crystal; space group; system; method; remark; result
WZrGe₂; P6̄m2, No. 187; at the lattice parameters of WTiGe₂; r²SCAN+SOC; doubtful; near-Fermi-level density of states (DOS, window half-width ≈ 0.2 eV) 0.470 states/eV per atom
ScAgTe₂; P4̄m2, No. 115; -; r2SCAN meta-GGA; doubtful: it includes the strain energy of another functional's geometry; E_f -0.88 eV/atom